DFT results

According to DFT (r2SCAN), CaCdHf2O6 (R3) (temperature: 300) has a lattice thermal conductivity κL in the c direction at 300 K from the phonon BTE with the r2SCAN functional of 5.61 W m⁻¹ K⁻¹.
According to r2SCAN+rVV10, Bi3Mg6InAl2Te6 (P31m) has a K0 of 40 GPa.
At the Boltzmann equation in PET-MAD, on a structure that the potential relaxed and DFT didn't level, Sc8PdPt7Bi4Sb4 (F-43m) (temperature: 300, grain: 50) shows an isotropic average of the lattice thermal conductivity κl at 300 K from MLP-based BTE calculations of 6.63 W m⁻¹ K⁻¹, a κL along the highest-κL direction (BTE, MLIP, 300 K) of 6.63 W m⁻¹ K⁻¹, a Boltzmann-transport lattice thermal conductivity κl along the poorest-conducting direction at 300 K from a machine-learned force field of 6.63 W m⁻¹ K⁻¹, a lattice thermal conductivity anisotropy ratio κ_max/κ_min at 300 K (BTE, machine-learned potential) of 1.00, an average lattice thermal conductivity without isotope scattering at 300 K from the Boltzmann transport equation with a machine-learned interatomic potential of 6.66 W m⁻¹ K⁻¹ and a mean relative phonon linewidth at 300 K (BTE, machine-learning potential) of 0.63 %.
At the r2SCAN+rVV10 level, the (116) BaAu2Ga2 surface (I4/mmm) shows a surface energy σ of 0.95 J/m2.
According to r2SCAN, with independent particles, palladium diphosphide (Cmce) has a thin-film extinction coefficient (k) at λ = 365 nm of 2.56 and an optical constant n of the film at a wavelength of 365 nm of 3.10.
According to PBE0, ZnPd3O7 (R-3) has a computed minimum vertical gap between the valence and conduction bands of 3.70 eV, a ρ_calc of 6.38 g/cm^3 and an E_hull (compound itself excluded from the hull) of 105 meV atom⁻¹.
According to r2SCAN+U, CuTa2O6 (Pbcn) has a volume of 11.3 Å³ per atom.
According to DFT (r2SCAN), NH4GaSiO4 (Pna21) has a volume of 9.7 Å³ per atom.
At the DFT (r2SCAN) level, the (001) ordered Hf0.5Zr0.5N surface (I41/amd) shows an E_vac − EF of 2.08 eV.
At the r2SCAN+rVV10 level, LaAsTe (Pnma) shows an E_f of -1.52 eV atom⁻¹.
According to DFT (r2SCAN), NbNi (Fd-3m) has a net magnetization of 0.00 μB per atom.
According to r2SCAN+D4, BiAsO3 (P-1) has a K0 of 36 GPa.
At the DFT (r2SCAN) level, the (211) Zr3Si2 surface (P4/mbm) shows an E_vac − EF of 3.69 eV.
At the DFT (r2SCAN) level, the (103) Zn2Ge5N8 surface (P-42m) shows a surface energy σ of 2.09 J/m2.
At the r2SCANh level, GaGe2Si2As (P212121) shows an E_f of -0.08 eV atom⁻¹.
At the HSE06+D3 level, ordered Hf0.5Ti0.5S3 (Pm) shows a computed energy gap of 1.44 eV.
At the DFT (r2SCAN) level, LiMgPdSi (F-43m) shows a K0 of 97 GPa.
According to DFT (r2SCAN), CsTl3Sn4S6 (R3) has a high-frequency dielectric constant ε∞ (r2SCAN) of 6.61.
At the DFT (r2SCAN) level, Cu4Ga3AlSe8 (P-4) shows a K0 of 70 GPa.
According to r2SCAN's bands fitted to HSE06's (with spin-orbit coupling), Mg13HgSi7 (R3) (temperature: 300, bands: hse06, carriers: holes, doping: 19) has a HSE06+SOC band gap of the bands used of 0.44 eV.
At the DFT (r2SCAN) level, MoSi2-type FeAl2 shows a K0 of 126 GPa.
At the DFT (r2SCAN) level, Zn(NH2)F (Pna21) shows an E_f of -1.05 eV atom⁻¹.
According to r2SCAN+U, KTl3Cu4O4 (Cm) (temperature: 300) has a lattice thermal conductivity along the c axis at 300 K (BTE, r2SCAN+U) of 0.50 W m⁻¹ K⁻¹.
At the DFT (r2SCAN) level, CdSc2O4 (Cmcm) shows an E_f of -3.05 eV atom⁻¹.